First-principles data

Y4Ru3Pt [#123] by r2SCAN => mean Bader charge on yttrium atoms 1.57 e, mean Bader charge on ruthenium atoms -1.49 e, mean Bader charge on platinum atoms -1.80 e
Ba3Rh2Hg2 [C2/m] by r2SCAN => mean Bader charge on barium atoms 1.19 e, mean Bader charge on rhodium atoms -0.87 e, mean Bader charge on mercury atoms -0.91 e
Au5Zn3 [#71] by r2SCAN => mean Bader charge on gold atoms -0.38 e, mean Bader charge on zinc atoms 0.64 e
Pd4Au3Ga [#139] by r2SCAN => mean Bader charge on palladium atoms -0.06 e, mean Bader charge on gold atoms -0.17 e, mean Bader charge on gallium atoms 0.74 e
AgGa3Al [#51] by r2SCAN => mean Bader charge on silver atoms -0.18 e, mean Bader charge on gallium atoms -0.28 e, mean Bader charge on aluminum atoms 1.02 e
Pd15Cu4Au [#123] by r2SCAN => mean Bader charge on palladium atoms -0.07 e, mean Bader charge on copper atoms 0.31 e, mean Bader charge on gold atoms -0.16 e
RhPt9Zn2 [#123] by r2SCAN => mean Bader charge on rhodium atoms 0.33 e, mean Bader charge on platinum atoms -0.22 e, mean Bader charge on zinc atoms 0.81 e
Ca2GaBr [#11] by r²SCAN+rVV10 => mean Bader charge on calcium atoms 1.35 e, mean Bader charge on gallium atoms -1.77 e, mean Bader charge on bromine atoms -0.93 e